[ωB97M(2)//PBE0-D3(BJ)] gas-phase reaction Co(acac)(cod) + H2 → CoH(cod) + Hacac, acac: acetylacetonato, cod: 1,5-cyclooctadiene (remark: not checked against measurements; the saddle lies below the separated products; a ground state's spin is unsure; oxidative addition wasn't searched): activation enthalpy at 298 K (one step, from separated reactants) = 107.7 kJ/mol
[LAK on r2SCAN geometries] amorphous InGaZnO4 with a low mass density of 5.24 g cm⁻³, H atom (of a hydroxyl; nearest O at 0.984 and 1.97 Å; its O has Zn at 1.96 Å (which has 3 O), Zn at 2.16 Å (5 O), In at 2.22 Å (3 O)) at interstitial H (charge -1; as a hydroxyl; nearest metals Zn at 2.3 Å, Zn at 2.6 Å, In at 2.9 Å, In at 3.0 Å and In at 3.3 Å) (remark: such values missed their lab check, which had only other elements; a learned potential made the glass; metals trap two of the electrons, and in HSE06 such forms are almost never as stable as charge +1): quadrupole coupling C_Q of ²H = 0.244 MHz, field-gradient asymmetry η = 0.03
[rev-vdW-DF2//r2SCAN+rVV10] F/Ge(100), coverage 4.7 F nm⁻², adsorbed on the clean p(2×2) buckled-dimer reconstruction, reaction 1/2 F2(g) → F(surface), 1.28 nm² slab cell (remark: r2SCAN+rVV10 missed its lab check on metals): mean reaction energy (from zero up to this coverage) = -3.48 eV, mean reaction energy (from 3.1 per nm² up to this coverage) = -3.42 eV
[PBE0-D3(BJ)//ωB97X-D3(BJ)] gas-phase dissociative electron attachment e⁻ + InMe(NHtBu) → InMe⁻ + NHtBu (remark: not checked against measurements): thermochemical threshold energy at 0 K = 1.13 eV